Calculated properties

| Formula | Symmetry | System | Functional | Result |
|---|---|---|---|---|
| ordered AlAs<sub>0.75</sub>Sb<sub>0.25</sub> | P3m1 | - | DFT (LDA) | computed widest gap near the Fermi level 0.377 eV; computed gap between filled and empty levels 0.377 eV |
| Fe<sub>3</sub>NiPt<sub>2</sub> | P4/mmm | (110)-oriented surface, 5.6 Å film | DFT-HSE06 | computed band gap 0.0 eV |